Simulation summary

Calculations on Cd3In in Pm-3m ((001) biaxial strain, ε_∥ = +2.4%, ε_⊥ = 0) with WC (remark: without LO-TO splitting) yield a highest Γ-point phonon frequency of 124 cm-1. With PBEsol, we obtain for Al6IrNi4Rh in I4mm (remark: without LO-TO splitting) a highest Γ-point phonon frequency of 379 cm-1. With SevenNet-0 (machine-learned potential), we obtain for Ag2Ni5Sn in I4/mmm (remark: without LO-TO splitting) a highest Γ-point phonon frequency of 225 cm-1. With PET-MAD-S 1.6 (machine-learned potential), we obtain for Ca2OPo in P4/nmm (remark: without LO-TO splitting) a highest Γ-point phonon frequency of 411 cm-1.